First-principles data

Cl substituting for N at the (11-21) twin boundary in WC-type TaN, one solute atom per 0.66 nm²
functional: GGA-PBEsol
remark: not checked against measurements
solute segregation energy to the energetically preferred site from a substitutional site in bulk TaN (negative if bound): -1.48 eV